Calculated properties

## VCa2O3 [C2/m], temperature: 300
r²SCAN+U results
four-phonon contribution to the total scattering rate of heat-carrying phonons at 300 K (BTE, r2SCAN+U): 4.7 %
Λ50 (r2SCAN+U phonon BTE, 300 K): 87.1 nm

## Ti4Pb2O9F2 [C2/m]
r²SCAN+U results
four-phonon contribution to the total scattering rate of heat-carrying phonons at 300 K (BTE, r2SCAN+U): 16.2 %